DFT results

| formula | space group | method | remark | conduction-band effective mass [m0] |
|---|---|---|---|---|
| orthorhombic Li₆TePo₂ | Immm, orthorhombic | optB86b-vdW | doubtful | 0.36 |
| rhombohedral MnHfCl₆ | R-3, rhombohedral | r²SCAN | - | 1.26 |
| B6N2P2SbAs | P1 | HSE | - | 0.43 |
| Sr2ScSbO6 | Fm-3m | r²SCAN | - | 0.57 |